DFT results

orthorhombic Sb2Se3 (Pnma), Bi on Sb's site, on the 4c site with 6 Se neighbours at a mean 2.95 Å by r2SCAN+rVV10 with HSE06 band edges (remark: a charge may not be stable; a further charge may be stable) -> maximum stable charge state 2 e, minimum stable charge state 0.00 e
cubic La2O3 (Ia-3), interstitial Ti by r2SCAN with HSE06 band edges (remark: a lower state may be missing; a further charge may be stable) -> maximum stable charge state 4 e, minimum stable charge state 0.00 e
c-boron nitride, palladium-for-boron substitution by DD-RSH-CAM -> maximum stable charge state 2 e, minimum stable charge state -3 e
MgZn7Se8 (F-43m), silver interstitial defect, ordered alloy by DD-RSH-CAM (remark: a lower state may be missing; this method missed its lab check) -> maximum stable charge state 1 e, minimum stable charge state 0.00 e
magnesium aluminate spinel (Fd-3m), lead-for-aluminum substitution by hybrid DFT (HSE06) (remark: a further charge may be stable; this method missed its lab check) -> maximum stable charge state 1 e
Ga7AlAs8 (F-43m), iron-for-gallium substitution, site 24g of an ordered alloy, 4 As neighbours, ⟨d⟩ = 2.46 Å by r2SCAN with HSE06 band edges (remark: this method missed its lab check) -> maximum stable charge state 0.00 e, minimum stable charge state -1 e
Ga3AlP4 (P-43m), La on Al's site, an ordered alloy by r2SCAN with HSE06 band edges -> maximum stable charge state 1 e, minimum stable charge state 0.00 e
Al8SbAs7 (F-43m), tin-for-aluminum substitution, site 16e of an ordered alloy, 4 As neighbours, ⟨d⟩ = 2.48 Å by DD-RSH-CAM (remark: a further charge may be stable; this method missed its lab check) -> maximum stable charge state 1 e, minimum stable charge state 0.00 e